{"formula": "h-BN", "sg": "P63/mmc", "case": "N on B's site next to a vacancy of B, at the measured lattice, charge -2, spin 1/2, about C1 symmetry, nucleus: B with 3 N at 1.42 to 1.52 Å, 2.55 Å from the atom with the most spin", "xc": "HSE", "quadrupole coupling eQVzz/h of ¹¹B [MHz]": 3.77, "field-gradient asymmetry η": 0.46, "net spin on the atom (in its Voronoi cell) [electrons]": 0.023, "net s spin on the atom (in its PAW sphere) [electrons]": 0.001, "net p spin on the atom (in its PAW sphere) [electrons]": 0.012}